1. La5GaTe8 (I-4), neutral vacancy on the lanthanum sublattice (VLa) (site 2 of 2), 28-atom supercell: LDA calculated energy separation between the highest filled and lowest empty states 0.000 eV
2. LiSnPbCl5 (P1): MS-PBEl calculated band gap 3.01 eV